First-principles data

One impact of a neutral 25 eV Ar atom on pristine amorphous Al<sub>2</sub>O<sub>3</sub> surface (incident along the normal, aimed at a point 0.1 Å from the middle of the widest gap between the top atoms, on a line that passes 0.60 Å from O 1.6 Å below the top and 1.78 Å from Al 1.7 Å below the top, slab at 0 K, depths below the host's highest atom, negative above it) was studied in r2SCAN molecular dynamics (remark: the total energy wasn't well conserved; one trajectory, not a mean; a learned potential made the glass), where its kinetic energy of the projectile at t = 1.2 fs equals 25.03 eV, its kinetic energy of the projectile at t = 7.1 fs equals 24.86 eV, its kinetic energy of the projectile at t = 13.1 fs equals 23.13 eV, its kinetic energy of the projectile at t = 19.6 fs equals 14.85 eV, its kinetic energy of the projectile at t = 21.2 fs equals 12.46 eV and its kinetic energy of the projectile at t = 29.7 fs equals 5.91 eV.
Within r2SCAN molecular dynamics, one impact of a neutral 25 eV Ar atom on freestanding graphene (incident along the normal, aimed at a point 0.1 Å from the middle of the widest gap between the top atoms, on a line that passes 1.32 Å from C at the top and 1.36 Å from C at the top, slab at 0 K, depths below the host's highest atom, negative above it) (remark: one trajectory, not a mean) is found to have a kinetic energy of the projectile at t = 71.4 fs of 1.73 eV.
One impact of a neutral 25 eV F atom on uncovered (-111) face of HfO<sub>2</sub> in the monoclinic phase (incident along the normal, on a line that passes 0.80 Å from O 1.2 Å below the top and 1.59 Å from Hf 1.2 Å below the top, slab at 0 K, depths below the host's highest atom, negative above it) was studied in r2SCAN molecular dynamics (remark: one trajectory, not a mean), where its kinetic energy of the projectile at t = 22.1 fs equals 8.52 eV, its kinetic energy of the projectile at t = 29.5 fs equals 8.68 eV, its kinetic energy of the projectile at t = 52 fs equals 0.89 eV, its kinetic energy of the projectile at t = 120.3 fs equals 0.63 eV, its kinetic energy of the projectile at t = 194.5 fs equals 0.29 eV and its kinetic energy of the projectile at t = 276.8 fs equals 0.47 eV.
One impact of a neutral 50 eV Ar atom on a-SiO<sub>2</sub> with F (reconstructed) (incident along the normal, on a line that passes 0.56 Å from F 1.4 Å below the top and 0.92 Å from Si 2.3 Å below the top, slab at 0 K, depths below the host's highest atom, negative above it) was studied in r2SCAN molecular dynamics (remark: one trajectory, not a mean; a learned potential made the glass), where its kinetic energy of the projectile at t = 29.5 fs equals 6.30 eV, its kinetic energy of the projectile at t = 41.8 fs equals 4.78 eV, its kinetic energy of the projectile at t = 70.1 fs equals 2.88 eV, its kinetic energy of the projectile at t = 119.4 fs equals 1.41 eV, its kinetic energy of the projectile at t = 189.5 fs equals 1.34 eV and its kinetic energy of the projectile at t = 251.9 fs equals 0.35 eV.
One impact of a neutral 35 eV Ar atom on Cl-covered GaN(0001), θ = 0.75 per top Ga atom (incident along the normal, on a line that passes 1.42 Å from Cl 1.8 Å above the top and 0.16 Å from Ga 0.1 Å below the top, slab at 0 K, depths below the host's highest atom, negative above it) was studied in r2SCAN molecular dynamics (remark: the total energy wasn't well conserved; one trajectory, not a mean), where its kinetic energy of the projectile at t = 1 fs equals 35.03 eV, its kinetic energy of the projectile at t = 6 fs equals 34.96 eV, its kinetic energy of the projectile at t = 11 fs equals 34.19 eV, its kinetic energy of the projectile at t = 16.2 fs equals 30.82 eV, its kinetic energy of the projectile at t = 21.7 fs equals 24.32 eV and its kinetic energy of the projectile at t = 28 fs equals 20.82 eV.
One impact of a neutral 50 eV Ar atom on monolayer of MoS2 (incident at 75° from the normal, on a line that passes 1.18 Å from S at the top and 0.63 Å from S at the top, slab at 0 K, depths below the host's highest atom, negative above it) was studied in r2SCAN molecular dynamics (remark: one trajectory, not a mean), where its kinetic energy of the projectile at t = 0.8 fs equals 50.02 eV, its kinetic energy of the projectile at t = 5 fs equals 50.00 eV, its kinetic energy of the projectile at t = 9.2 fs equals 49.99 eV, its kinetic energy of the projectile at t = 13.4 fs equals 49.99 eV, its kinetic energy of the projectile at t = 17.6 fs equals 49.99 eV and its kinetic energy of the projectile at t = 21.8 fs equals 49.89 eV.
Within r2SCAN molecular dynamics, one impact of a neutral 25 eV Ar atom on p(2×2)-reconstructed clean Si(100) with buckled dimers (incident at 75° from the normal, on a line that passes 0.90 Å from Si at the top and 1.96 Å from Si 0.7 Å below the top, slab at 0 K, depths below the host's highest atom, negative above it) (remark: one trajectory, not a mean) is found to have a kinetic energy of the projectile at t = 1.2 fs of 25.00 eV, a kinetic energy of the projectile at t = 7.1 fs of 24.94 eV, a kinetic energy of the projectile at t = 13 fs of 24.75 eV, a kinetic energy of the projectile at t = 19 fs of 24.48 eV, a kinetic energy of the projectile at t = 25 fs of 24.36 eV and a kinetic energy of the projectile at t = 31 fs of 24.48 eV.
One impact of a neutral 25 eV He atom on clean (100)-oriented tungsten surface (incident along the normal, on a line that passes 0.93 Å from W at the top and 1.44 Å from W 1.5 Å below the top, slab at 0 K, depths below the host's highest atom, negative above it) was studied in r2SCAN molecular dynamics (remark: one trajectory, not a mean), where its kinetic energy of the projectile at t = 415.6 fs equals 0.32 eV.